Simulation summary

1. ZnSiN2 (R3m): PET-OMAD-S+D3(BJ) (machine-learned potential) frequency of the lowest Γ-point optical mode (negative values denote imaginary frequencies) 174.0 cm^-1
2. TaSn3Se8 (P2/m): rVV10 mean density of states in a window of roughly ±0.4 eV centred on E_F 0.292 states/eV per atom, Hill shear modulus 17.52 GPa, Hill-averaged Young's modulus 44.92 GPa, Poisson's ratio (Hill) 0.282
3. WSi (P2_13, #198): SCAN ΔH_f -0.11 eV atom⁻¹
4. Sn2GeSe3 (P3m1, #156), -1.6% (11-20) biaxial strain: DFT-LDA calculated VBM–CBM gap 0.00 eV
5. Ga2Al2NSb3 (Cm, #8): DFT (PBEsol) calculated VBM–CBM gap 0.00 eV
6. CaCu2Si2N (I4/mmm, #139): DFT (PBEsol) elastic modulus C33 284.6 GPa, elastic modulus C44 53.97 GPa, Poisson's ratio (Hill) 0.319, isotropic aggregate V_P 6.298 km/s, transverse sound velocity v_t of the polycrystalline aggregate 3.250 km/s, elastic Debye temperature θ_D 444.3 K
7. ZnSi3 (P-6m2, #187): DFT (PBEsol) ΔH_f 0.32 eV atom⁻¹
8. AgHS (Aem2, #39), +0.75% (100) biaxial strain: LC-ωPBE calculated minimum direct band gap 8.684 eV
9. Zn2SeTe (I-42d): Stillinger-Weber (force field) bulk elastic modulus 75 GPa
10. K2ZnPbO4 (P2/m): DFT (PBEsol) (remark: doubtful) ε_s 15.7
11. In3Ga4SbAs6 (Cm): DFT (PBEsol) cell volume per atom 25.7 Å³/atom
12. Pt3Cd (Pm-3m, #221), same cell size and shape as Pt3In: r2SCAN meta-GGA nearest-neighbor distance averaged over all atoms 2.838 Å, Cd-site bond length averaged over the 12 nearest neighbours 2.838 Å